Simulation summary

CoNiAg$_{14}$ (Cmmm, No. 65) by HSE06 (remark: doubtful: it includes the strain energy of another functional's geometry) => E$_{mix}$ (ref. NiAg$_{7}$ and CoAg$_{7}$, both I4/mmm) 2.649 meV/atom
Sc3Rh7P4 (C2/m), neutral Sc vacancy (14-fold site), 28-atom cell, from the pure elements by PBEsol => E$_{f}$ 3.87 eV
ordered Mg$_{0.25}$Zn$_{0.75}$Se (P$\bar{4}$3m, No. 215) by GW (G0W0@r²SCAN) => calculated largest energy gap near the Fermi level 2.760 eV, calculated HOMO-LUMO energy gap ΔE$_{HL}$ 2.760 eV
Nb$_{2}$CN (P$\bar{6}$m2, No. 187), neutral vacancy on the niobium sublattice (next to 6 N), 32-atom cell by SOGGA => DOS near E$_{F}$ (about ±0.4 eV) 0.409 states/eV per atom
rutile SnO2 (P42/mnm), (101) surface, 13.3 Å film by v2-sregTM => electron affinity 6.23 eV; vs experiment: SnO2 (P42/mnm): electron affinity = 4.8 eV
ZrMoGe (Pnma, No. 62) by HSE06 (remark: doubtful: it includes the strain energy of another functional's geometry) => enthalpy of formation -0.69 eV per atom
La2Cu6P3 (P-62m), (10-10) surface, 6.2 Å film by BEEF-vdW => DOS near E$_{F}$ (about ±0.2 eV) 0.433 states/eV per atom
(1 0 0)-oriented MgSnN$_{2}$ surface (Pna2$_{1}$, No. 33), 14.8 Å film by MS2 => ionization energy 4.77 eV
Hf$_{3}$Zr$_{3}$GaBi$_{2}$ (P$\bar{6}$2m, No. 189) by r²SCAN-L => DOS near E$_{F}$ (about ±0.2 eV) 0.377 states/eV per atom
Hg2ZnS3 (Cmc21) by PBEsol => calculated E$_{g}$ (direct) 0.238 eV
Hf$_{2}$TiAl$_{3}$ (P6$_{3}$/mmc, No. 194) by r²SCAN+SOC => DOS near E$_{F}$ (about ±0.4 eV) 0.820 states/eV per atom
(0 1 0)-oriented Ba$_{2}$Si surface (Pnma, No. 62), 13.2 Å film by HSE06 => calculated band gap 0.35 eV
Sc5Ir3 (P63/mcm), neutral H interstitial, 32-atom cell by LDA => DOS near E$_{F}$ (about ±0.4 eV) 0.773 states/eV per atom
TeP2O6F2 (P-3) by SevenNet-l3i5+D3(BJ) (machine-learned potential) => bulk modulus K 23 GPa
(11$\bar{2}$0)-oriented ordered ZnS$_{0.5}$Te$_{0.5}$ surface (R3m, No. 160), 4.0 Å film by LDA => ionization energy 5.96 eV
ZnSiO$_{3}$ (Pnc2, No. 30), magnesium at the zinc position, 1 in 8 by DD-r²SCANH => calculated largest energy gap near the Fermi level 6.312 eV, calculated HOMO-LUMO energy gap ΔE$_{HL}$ 6.312 eV
TiNbNi (Ima2), (010) surface, 12.1 Å film by HLE17 => DOS near E$_{F}$ (about ±0.2 eV) 1.308 states/eV per atom
Ga$_{6}$P$_{2}$AsSb$_{3}$ (P3m1, No. 156), silicon at the antimony position (site 2 of 3), 1 in 9 by BEEF-vdW => calculated HOMO-LUMO energy gap ΔE$_{HL}$ 0.000 eV
ordered Cd$_{0.6}$Zn$_{0.4}$Se$_{0.6}$Te$_{0.4}$ (P1, No. 1), indium at the zinc position (next to 3 Se and 1 Te), 1 in 6 by PBEsol => calculated largest energy gap near the Fermi level 0.207 eV, calculated HOMO-LUMO energy gap ΔE$_{HL}$ 0.000 eV
(1 1 0)-oriented HfPdAgAl surface (F$\bar{4}$3m, No. 216), 11.4 Å film by r²SCAN => average nearest-neighbor distance 2.644 Å, geometric slab thickness excluding atomic radii 10.43 Å, minimum nearest-neighbour distance 2.532 Å
(10$\bar{1}$0)-oriented Ti$_{6}$In$_{2}$O surface (P$\bar{3}$m1, No. 164), 15.2 Å film by LDA (remark: doubtful: it includes the strain energy of another functional's geometry) => γ$_{surf}$ 1.94 J m-2
ordered La$_{3}$Sb$_{0.5}$As$_{1.5}$Bi (C2, No. 5) by PET-OMAD-S (machine-learned potential) => bulk modulus K 53 GPa
RuWO5 (Pmma), P substituting for O (next to 2 Ru), 1 in 20 by vdW-DF3-opt1 => DOS near E$_{F}$ (about ±0.4 eV) 0.248 states/eV per atom
ScTi2InC (P4/mmm), neutral In vacancy, 30-atom cell, from the pure elements by LDA (remark: doubtful: it includes the strain energy of another functional's geometry) => E$_{f}$ 4.41 eV
Mg$_{3}$Ir$_{2}$Cu (Cmmm, No. 65) by r²SCAN => DOS near E$_{F}$ (about ±0.2 eV) 0.225 states/eV per atom
(11$\bar{2}$0)-oriented HfTiNbN$_{3}$ surface (P3m1, No. 156), 9.3 Å film by PBEsol => γ$_{surf}$ 2.70 J m-2
Cu3Zn (Pm-3m), (111) surface, 6.3 Å film by PBEsol => γ$_{surf}$ 1.43 J m-2
BaZnBiSb (C2/m, No. 12) by v2-sregTM => DOS near E$_{F}$ (about ±0.4 eV) 0.228 states/eV per atom
Cu6NbWTe8 (P-4m2), neutral Te-on-Cu antisite (site 2 of 3), 32-atom cell by HSEsol (remark: doubtful: a missing or small moment may come from starting with too little spin, or none) => DOS near E$_{F}$ (about ±0.4 eV) 0.230 states/eV per atom
TiSn$_{3}$S$_{7}$Se (R3m, No. 160), arsenic at the sulfur position (site 3 of 3), 1 in 14 by PBEsol+DMFT => largest persistent d-electron local moment in the paramagnet 0.045 μB, largest instantaneous d-electron local moment 1.421 μB
(11$\bar{2}$0)-oriented Ru$_{5}$Rh surface (P$\bar{6}$m2, No. 187), 6.7 Å film by HSE06 (remark: doubtful: it includes the strain energy of another functional's geometry) => γ$_{surf}$ 3.57 J m-2
(11$\bar{2}$0)-oriented Ca$_{2}$LaBiO$_{6}$ surface (R$\bar{3}$, No. 148), 9.0 Å film by SOGGA => ionization energy 5.47 eV